{"formula": "rhombohedral Th3Os3Ir4B2", "sg": "R3m", "xc": "r²SCAN", "largest site-resolved magnetic moment [μ_B]": 0.29, "magnetisation μ_0M [T]": 0.09, "abs(P(E_F)) [%]": 9, "ferromagnetic stabilization energy relative to the lowest competing magnetic order [meV per magnetic atom]": 4}
{"formula": "tetragonal LiTl2TaTe4", "sg": "I-42m", "xc": "r2SCAN+rVV10", "crystal density [g/cm^3]": 7.11, "cohesive energy [eV per atom]": 3.57}
{"formula": "CsCl-type CsI", "sg": "Pm-3m", "xc": "r²SCAN", "r2SCAN-calculated ε_inf": 3.20, "experimental value": "electronic permittivity 3 (mid-infrared, as embedding medium)"}
{"formula": "tetragonal Nb2Ir2BeGa2", "sg": "P-4m2", "xc": "PBE", "crystal density [g/cm^3]": 10.70, "decomposition energy ΔE_d (compound minus competing phases) [meV/atom]": 36, "cohesive energy [eV per atom]": 5.81}
{"formula": "tetragonal AlV2O4", "sg": "I41/amd", "case": "double counting: following, kelvin: 600", "xc": "PBEsol+DMFT at 600 K", "magnetic-ion character at the poorer band edge in DMFT, set to 0 if gapless or if a wide band determines the gap [%]": 0.0}
{"formula": "cubic LuB3C3", "sg": "Pm-3n", "xc": "r²SCAN", "magnetization M [μB/atom]": 0.00}
{"formula": "rhombohedral AsH3", "sg": "R3", "xc": "rev-vdW-DF2", "heat of formation [eV per atom]": 0.12}
{"formula": "hexagonal SrGaSn", "sg": "P63/mmc", "xc": "r²SCAN", "magnetization M [μB/atom]": 0.00}